## Ag-Co-Bi compound Ag₂CoBi (Fm-3m, cubic)
DFT (PBE) results
remark: doubtful
DOS within ~0.2 eV of EF: 1.250 states/eV per atom
average electron speed at the Fermi level: 2.074 10⁵ m/s
degree of spin polarisation around EF: -76.69 %

## NbSe₂ (niobium selenide), two-dimensional (2D) nanosheet, +3.6% biaxial strain in its plane
SCAN results
DOS within ~0.2 eV of EF: 0.999 states/eV per atom
energy difference ΔE with respect to the unstrained lattice: 33.55 meV per atom
average in-plane stress (tensile positive): 4.013 N/m

## NbTaC₂ (niobium tantalum carbide) (P4/mmm, tetragonal)
DFT (PBE) results
DOS within ~0.2 eV of EF: 0.340 states/eV per atom
average electron speed at the Fermi level: 8.560 10⁵ m/s
Voigt–Reuss–Hill shear modulus: 214.3 GPa
Young's modulus (Voigt–Reuss–Hill average): 523.5 GPa
C11: 587.9 GPa
C12: 220.9 GPa

## La-Pd compound LaPd₅ (P6/mmm, hexagonal), +3% biaxial strain in the (0001) plane
r2SCAN meta-GGA results
DOS within ~0.2 eV of EF: 0.787 states/eV per atom
energy difference ΔE with respect to the unstrained lattice: 19.62 meV per atom
mean in-plane stress (negative in compression): 5.286 GPa

## Ni₂OSBr₂ (Pmm2, orthorhombic)
LDA+U results
DOS within ~0.2 eV of EF: 0.347 states/eV per atom
degree of spin polarisation around EF: 99.54 %
largest local spin magnetic moment μ_spin: 1.345 Bohr magnetons

## Ni-Cu-Zn compound NiCu₂Zn (P4/mmm, tetragonal), -0.8% biaxial strain in the (001) plane
DFT (PBEsol) results
DOS within ~0.2 eV of EF: 0.278 states/eV per atom
average electron speed at the Fermi level: 6.515 10⁵ m/s
energy difference ΔE with respect to the unstrained lattice: 0.956 meV per atom
mean in-plane stress (negative in compression): -1.748 GPa

## Ti₄InAlO₂ (titanium indium aluminum oxide) (P-6m2, hexagonal), +0.8% biaxial strain in the (10-10) plane
DFT (PBE) results
DOS within ~0.2 eV of EF: 0.670 states/eV per atom
energy difference ΔE with respect to the unstrained lattice: 1.439 meV per atom
mean in-plane stress (negative in compression): 2.229 GPa

## Cu₆ZnGe (copper zinc germanide) (P-6m2, hexagonal), +1.6% biaxial strain in the (0001) plane
DFT (PBEsol) results
DOS within ~0.2 eV of EF: 0.320 states/eV per atom
energy difference ΔE with respect to the unstrained lattice: 4.990 meV per atom
mean in-plane stress (negative in compression): 4.084 GPa